DFT results

When Ti2Cu5Pd (I4/mmm) is calculated with WC (remark: doubtful: it includes the strain energy of another functional's geometry), the mixing energy relative to TiPd<sub>3</sub> and TiCu<sub>3</sub> in the Pm-3m structure is 14.86 meV/atom.
We ran HISS on TiCu<sub>2</sub>Pd (No. 123) (remark: doubtful: the cell and its end members may not have kept one structure) and found that its mixing energy relative to TiPd<sub>3</sub> and TiCu<sub>3</sub> in the Pm-3m structure is -113.1 meV/atom.